Crystal  Space group  Functional  Remark  Result  experiment
AgHg₂O₂(NO₃)  Pnma  r²SCAN+rVV10  -  convex hull distance ΔE_hull 0.0 meV/atom; atomization energy per atom 3.04 eV per atom; D_calc 7.94 g/cm3; DFT+SOC formation energy -0.402 eV per atom  -
Ni₅Al₆  Immm  r²SCAN  -  enthalpy of formation -0.6 eV per atom  -
C₄H₈MgN₂O₈S  P1̄  r²SCAN + spin-orbit coupling  -  valence-band spin splitting Δv 0.00 meV; spin-splitting parameter α of the valence band 0.00 eV Å; CB spin splitting 0.00 meV; coefficient α of the linear-in-k spin splitting in the conduction band 0.00 eV Å  -
Ba₂PdZn₃Sn₄  P4̄m2  r²SCAN  -  Ba 5d PDOS at EF (states/eV/Ba atom) 0.45; Pd 4d PDOS at EF (states/eV/Pd atom) 0.36; Zn 3d PDOS at EF (states/eV/Zn atom) 0.012; Sn 5s PDOS at EF (states/eV/Sn atom) 0.056; Sn 5p PDOS at EF (states/eV/Sn atom) 0.53  -
ordered Ba₃Sb₀.₅AsP₀.₅  P2₁/c  r²SCAN+rVV10  -  shortest Ba–P distance 3.10 angstrom; shortest Ba–As distance 3.23 angstrom; shortest Ba–Sb distance 3.34 angstrom  -
VTc2O9  Cmc21  r²SCAN+rVV10  -  atomic volume 15 Å³/atom  -
ErAu₄  I4/m  r²SCAN  -  unscreened Drude plasma frequency ħω_p 5.10 eV; position of the lowest plasmon resonance 11.64 eV; plasmonic figure of merit −ε′/ε″ at 633 nm 0.26; solar energy absorption of an opaque layer 40 %; visible light transmittance of a 10 nm film 22 %; spectral width of the hyperbolic regime 0.00 eV  -
La₁₄YSc  P4/mmm  r²SCAN  -  Sc 3d orbital occupancy per atom 1.4; centre of gravity of the occupied Sc 3d states with respect to the Fermi energy -0.68 eV  -
Sb2O5  Cmcm  r²SCAN  -  r2SCAN-calculated gap in the absence of spin-orbit effects 1.13 eV  Sb2O5 (phase not stated): band gap 3.0 eV (anodic passive film on the metal)
SrAgAu  Pnma  r²SCAN  -  main component Vzz of the EFG tensor at Sr -0.91 ×10²¹ V/m²; η of the EFG at Sr 0.53; unsigned quadrupole coupling constant (QCC) of Sr 6.73 MHz; Sr NQR frequency ν_NQR (highest line) 1.10 MHz; main component Vzz of the EFG tensor at Ag 5.46 ×10²¹ V/m²; η of the EFG at Ag 0.26  -
SrPrCuSe₃  Pnma  r²SCAN+rVV10  4f levels left out  first-order pressure coefficient of the electronic gap -15.5 meV/GPa; calculated dE_g/d ln V 0.77 eV; calculated dE_g^dir/d ln V 0.77 eV; B 49.8 GPa  -
SAt₂O₆  C2/c  r²SCAN+rVV10  -  atomic volume 17 Å³/atom  -
RbMnBr2F  P4/mmm  HSE06  -  maximum absolute local magnetic moment on Mn (atomic-sphere integration) 4.12 μ_B  -
La3NiAg  C2/m  r²SCAN  -  Bader partial charge averaged over La sites 0.87 e; Bader partial charge averaged over Ni sites -1.21 e; Bader partial charge averaged over Ag sites -1.35 e  -
HfZr₂Ir₂PdAl₃  Amm2  r²SCAN  -  450 nm reflectance 53 %; 550 nm reflectance 55 %; 633 nm reflectance 55 %; 650 nm reflectance 55 %  -
Mg₈RuCu₂  Immm  r²SCAN  -  CIELAB lightness L* 84; CIELAB a* 1; b* -2; metric chroma C*ab 2  -